compound, symmetry, case, method, remark, result, lab value
Mg4IrPtAl2, P-6m2, +2% biaxial strain in the (0001) plane, HSE06 hybrid DFT, -, volume per atom 18.0 Å^3/atom, -
CuK4RbAs2, No. 166, -, HSE06 hybrid DFT, -, volume per atom 32.1 Å^3/atom, -
Al3ZnNiPtZr3, No. 174, -, HISS, -, volume per atom 16.9 Å^3/atom, -
palladium(II) selenide, No. 166, -, rVV10, -, ΔE_f -0.19 eV per atom, -
BiTi2, No. 139, -, r2SCAN meta-GGA, -, length of lattice vector a 4.143 angstrom; cell length c 14.30 angstrom; D_calc 8.245 g cm⁻³; mean nearest-neighbour (NN) spacing 2.920 angstrom; shortest bond length from Ti to its first coordination sphere 2.915 angstrom; longest center-to-vertex distance in the Ti coordination polyhedron 2.968 angstrom, -
BAl3P2As2, Cmm2, -, PET-MAD-S 1.6 (machine-learned potential), without LO-TO splitting, highest-frequency Γ mode without LO–TO splitting 546 cm-1, -
tantalum ditelluride, No. 194, -, r2SCAN+rVV10, -, ΔE_f -0.39 eV per atom, -
TaHfScO6, No. 163, -, HSE06 hybrid DFT, -, computed minimum direct band gap 5.435 eV, -
SnNa2MgS4, No. 82, cell parameters taken from MgNa2SnSe4, r2SCAN meta-GGA, -, CBM effective mass 0.38 m_0, -
CuYSrS2Se, No. 63, -, r2SCAN meta-GGA, -, length of lattice vector a 3.975 angstrom; b 13.29 angstrom; cell length c 10.51 angstrom; D_calc 4.583 g cm⁻³; mean nearest-neighbour (NN) spacing 2.540 angstrom, -
CdMg5S2Se4, No. 1, -, DFT (PBEsol), -, computed bandgap energy 2.30 eV, -
Sn3HfO8, No. 65, -2.25% biaxial strain parallel to (100), DFT (PBEsol), -, strain energy per atom 21.75 meV/atom; average in-plane stress (σ_xx + σ_yy)/2 (tensile > 0) -12.84 GPa, -
InPd7, No. 139, -, MACE-MPA-0 (machine-learned potential), -, elastic tensor component C44 73.83 GPa; Poisson's ratio (Hill) 0.352; longitudinal wave velocity of the polycrystalline aggregate 4.248 km s⁻¹; transverse sound velocity v_t of the polycrystalline aggregate 2.028 km s⁻¹; Θ_D (elastic) 269.4 K, -
ZnMnF4, No. 2, -, r2SCAN+rVV10, not the ground state, magnetization M 0.83 Bohr magnetons per atom, -
B4BiAsSb2, No. 38, -1.6% biaxial strain parallel to (001), HLE17, -, strong optical absorption onset E_onset at 10 μm⁻¹ 2.611 eV; reflectivity at 589 nm 34.31 %; optical constant n at 589 nm 3.824; extinction coefficient k at 589 nm 0.114; optical constant n at 193 nm 1.830; extinction coefficient k at 193 nm 3.104, -
Co5Ir, P4/mmm, -, SCAN, -, magnetization M 1.49 Bohr magnetons per atom, -
MoZrCN, No. 160, under 6 GPa pressure, PET-MAD-S 1.6 (machine-learned potential), -, volume per atom 11.1 Å^3/atom, -
PbPtSr, No. 198, "+3% biaxial strain parallel to (001), zero out-of-plane strain", DFT (PBEsol), -, DOS within ~0.4 eV of E_F 0.521 states/eV per atom; strain energy per atom 16.30 meV/atom; average in-plane stress (σ_xx + σ_yy)/2 (tensile > 0) 2.800 GPa, -
Pd8Zr, No. 139, under 4 GPa pressure, DFT (PBEsol), -, DOS within ~0.2 eV of E_F 0.924 states/eV per atom, -
CoPt6Sn, P4/mmm, -, AM05, -, DOS within ~0.2 eV of E_F 1.161 states/eV per atom; spin polarization around the Fermi energy -41.09 %; maximum local spin moment 2.240 μ_B, -
In8Ge3, No. 12, +1.2% biaxial strain parallel to (001), DFT (PBEsol), -, average in-plane stress (σ_xx + σ_yy)/2 (tensile > 0) 1.024 GPa, -
Ca3AsBrCl2, No. 123, -, r2SCANh, -, computed bandgap energy 2.64 eV, -
2H-germanium, -, +3% biaxial strain parallel to (11-20), DFT-LDA, -, strain energy per atom 19.44 meV/atom; average in-plane stress (σ_xx + σ_yy)/2 (tensile > 0) 4.519 GPa, -
B2Al3As4Sb, Imm2, -, PET-OMat-S (machine-learned potential), -, bulk elastic modulus 78 GPa, -
VInO3, P63/mmc, -, DFT (PBEsol), -, volume per atom 12.1 Å^3/atom, -
Hg3Cd2S5, No. 160, uniaxially strained by +1.2% along [1-100], HSE06 hybrid DFT, -, average transverse strain -0.423 %, -
Mn3Co3Ni2, Immm, +2% biaxial strain in the (100) plane, r2SCAN meta-GGA, -, magnetization M 1.83 Bohr magnetons per atom, -
In4PbGe3Te4, Pm, +2.25% biaxial strain in the (001) plane, r2SCAN+D3(BJ), -, longest center-to-vertex distance in the Ge coordination polyhedron 2.785 angstrom; strain perpendicular to the (001) plane -1.442 %, -
SnLi2Se2Te, No. 36, under 0.5 GPa pressure, DFT (PBEsol), -, volume per atom 26.7 Å^3/atom, -
sulfur dioxide, No. 136, -, HSE06+D3(BJ), -, computed bandgap energy 0.00 eV, -
rock-salt tin monosulfide, -, -, vdW-DF2, -, ΔE_f -0.59 eV per atom, "SnS (Pnma): formation enthalpy -100 kJ/mol, or -0.5182 eV/atom (298 K)"
Hg3Zn3Se4Te2, P3m1, -, DFT (PBEsol), -, computed bandgap energy 0.00 eV, -